DFT results

With PET-OMAD-S (machine-learned potential), we obtain for In3Ga2AlN3As3 (space group Cm, #8) a GH of 35.30 GPa, a Hill Young's modulus EH of 93.41 GPa, a highest phonon frequency at q = 0 for the cell used in the calculation of 560.3 cm-1, an alloy formation enthalpy from the P31m parent compounds Ga5AlN3As3 and In5AlN3As3 of -78.11 meV atom⁻¹, a Poisson's ratio (Voigt–Reuss–Hill average) of 0.323 and a theoretical Vickers hardness (Hv, empirical model) of 5.330 GPa.

With r²SCAN, we obtain for AuAl7 (space group Fm-3m, #225) a cell parameter a of 7.982 Å.

With OFR2, we obtain for NiCu5Al2 (space group P4/mmm, #123) a density of states within about 0.4 eV of the Fermi energy of 0.377 states/eV per atom.

With HSE, we obtain for a (10-11) slab of IrCo (space group P-3m1, #164) (film thickness 4.4 Å) (remark: doubtful: it includes the strain energy of another functional's geometry) a surface energy γ of 2.6 J/m^2.